formula  case  theory  remark  result
Si0.5Ge0.5(100) with each Si–Ge dimer capped by OH at Si and H at Ge, alternating sides along the row  etch step (*Ge)(*GeH)(*Si)Si(OH) + H2O(g) + H2O(g) → (*GeH)(*Si)Si(OH)2 + *GeH + H2O(g) (H2O breaking the Si-Ge back bond, with a second H2O as the proton's relay), Si site with initial bond lengths Si–O 1.66 Å, Si–Si 2.36 Å, Si–Ge 2.39 and 2.47 Å, cleavage of the 2.39 Å bond, 1.22 nm² surface cell  transition-state theory on r²SCAN+rVV10  this method missed its lab check on barriers; a higher saddle may lie on the way; a lower path may exist; one random arrangement of the alloy  log10 of the rate constant of crossing the barrier in s⁻¹ (from the adsorbed state, 25 °C) -15.0; log10 of the rate constant of crossing the barrier in s⁻¹ (from the adsorbed state, 250 °C) -3.9; log10 of the rate constant of crossing the barrier in s⁻¹ (from the adsorbed state, 600 °C) 2.0
aqueous equilibrium HF ⇌ F⁻ + H⁺  -  PBE0-D3(BJ)/SMD//B3LYP-D4 with 12 explicit outer waters  the method's mean absolute error on like measurements is 1.6 log units  pKa at 25 °C 1.4